Computed values

A surface O atom (bonded to H and Al, and to Si of the adsorbate; 0.1 Å below the adsorbate-free surface's top heavy atom) beside intact adsorbed SiCl2 on amorphous Al2O3 with a surface OH density of 7.2 nm⁻² (coverage = 0.90/nm2) was studied in r²SCAN+rVV10 (remark: one small patch, and a learned potential made the glass; the surface is metastable, as it has a lower form; at best metastable, as a reacted form is lower; a bond of the surface opens), where its bond length O-H equals 0.97 Å, its bond length O-Al equals 1.84 Å and its bond length O-Si (to the adsorbate) equals 1.81 Å.
Within r²SCAN+rVV10, a surface O atom (bonded to H and Si, and to Zr of the adsorbate; level with the adsorbate-free surface's top heavy atom) beside the adsorbed product of the step O-Zr(NMe2)3* + H2O → O-Zr(NMe2)2(OH)* + HNMe2 (earlier: Zr(NMe2)4 binds at O-H and loses NMe2 as HNMe2) on α-cristobalite SiO2(101) surface with 4.9 single silanol groups per nm² (coverage = 0.61/nm2) (remark: the product may have lower forms) is found to have a bond length O-H of 0.97 Å, a bond length O-Si of 1.65 Å and a bond length O-Zr (to the adsorbate) of 2.43 Å.
Within r²SCAN+rVV10, a surface O atom (bonded to H and Hf, and to Al of the adsorbate; donating an H bond to O; level with the adsorbate-free surface's top heavy atom) beside intact adsorbed AlMe2Cl on hydroxylated monoclinic HfO2 (-111) facet with 2.3 terminal OH and 2.3 μ-OH groups per nm² (coverage = 0.76/nm2) is found to have a bond length O-H of 0.97 Å, a bond length O-Hf of 2.15 Å, a bond length O-Al (to the adsorbate) of 1.82 Å and a hydrogen-bond length from H to its acceptor (donated to O) of 1.89 Å.